In6GaN7 (R3); WC; theoretical band gap: 0.0 eV
Mo3Rh4Co (Cmm2); MACE-MPA-0 (machine-learned potential); bulk modulus: 232 GPa
C6H8Cl2N2Ni (P2/c), at 3 GPa; rVV10; volume: 10 Å³/atom
Ta6W5Nb (Immm); MACE-MPA-0 (machine-learned potential); shear modulus (Hill average): 79.09 GPa; Young's modulus (Hill average): 216.1 GPa; Poisson's ratio (Hill average): 0.366; longitudinal speed of sound in a polycrystal: 4.720 km/s; transverse speed of sound in a polycrystal: 2.171 km/s; elastic Debye temperature: 281.6 K
TiPdPb (F-43m); TASK; hole mass (harmonic mean over directions): 0.614 m_e
Rh3ReAs4 (Pm); PBEsol; volume: 15 Å³/atom
Bi2YS4I (C2/m); r2SCAN (remark: doubtful: it relaxed to a cell whose proportions differ from the given one's by over 8%); formation energy: -1.1 eV/atom
ordered Hg0.375Cd0.625S0.875Se0.125 (P3m1); PBEsol (remark: without LO-TO splitting); highest zone-center phonon: 292 cm-1
TaZnIn2 (P4/mmm); BEEF-vdW; volume: 20 Å³/atom
NaBiTi2O6 (R3), +2.4% biaxial strain in the (0001) plane; r2SCAN (remark: doubtful); hole mass (harmonic mean over directions): 8.843 m_e
TiNb3Pd12 (P-3m1); SevenNet-0 (machine-learned potential); elastic constant C44: 31.88 GPa; Poisson's ratio (Hill average): 0.400; longitudinal speed of sound in a polycrystal: 4.787 km/s; transverse speed of sound in a polycrystal: 1.953 km/s; elastic Debye temperature: 263.3 K
Ca2Sc3O6 (C2/m); MACE-MPA-0 (machine-learned potential); lowest optical phonon at the zone centre (negative if imaginary): 93.84 cm⁻¹